Simulation summary

formula; symmetry; system; theory; remark; result; experimental value
Nb₂TaRb₃O₉; Cm; -; MACE-MPA-0 (machine-learned potential); doubtful; V/N 14 Å³ per atom; -
BiZr₆Sb; P6̄m2; in the unit cell of Ti₆BiSb; LDA; -; mean density of states in a window of roughly ±0.2 eV centred on EF 0.860 states/eV per atom; -
CdMnO2; R-3m; +2.4% biaxial strain in the (0001) plane; AM05; -; calculated band-gap energy 0.0 eV; -
Sr3Ir2S7; C2/m; -; r²SCAN; doubtful: it includes the strain energy of another functional's geometry; E_f -1.2 eV/atom; -
In₂Ba₃O₃Se₃; Imm2; -; LAK; -; directionally averaged hole effective mass (harmonic mean) 0.678 m_e; -
AlBP₂; R3m; -; HSE06; -; calculated band-gap energy 1.3 eV; -
AuPd₂; Immm; strained +4.5% in shear between [100] and [010]; PET-MAD-S 1.6 (machine-learned potential); -; "energy relative to the unstrained structure 6.397 meV per atom; shear stress 2.861 GPa"; -
anti-CdCl2-type Cs2O; R-3m; +2.4% biaxial strain in the (0001) plane, other dimensions held; HSE06@PBE; -; calculated band-gap energy 2.1 eV; Cs2O (R-3m): band gap 2.0 eV (n-type)
ScIn₂SbSe₂Te₄; -; two-dimensional crystal; HSE06; -; calculated minimum direct band gap 1.019 eV; -
B2 GaNi; -; ε_biax = -3% in the (110) plane, all other strains zero; LDA; -; "mean density of states in a window of roughly ±0.2 eV centred on EF 0.378 states/eV per atom; average Fermi velocity 7.936 10⁵ m/s; energy relative to the unstrained structure 32.73 meV per atom; ⟨σ∥⟩ (tension positive) -16.26 GPa"; -
IrNiGeSi; Pmn21; -; PBE; -; V/N 14 Å³ per atom; -
Na₃SbAs₂Cl₂; Fmm2; P = 3 GPa; SCAN; doubtful; mean density of states in a window of roughly ±0.2 eV centred on EF 0.297 states/eV per atom; -